First-principles data

cubic SrTiO3 (Pm-3m), interstitial Pd by HSE06 (remark: this charge state isn't settled) => distance from the Pd atom to its nearest neighbour, O (charge +4) 1.92 Å, distance from the Pd atom to its nearest neighbour, O (charge +2) 2.00 Å, distance from the Pd atom to its nearest neighbour, O (charge +1) 2.14 Å, distance from the Pd atom to its nearest neighbour, O (charge 0) 2.06 Å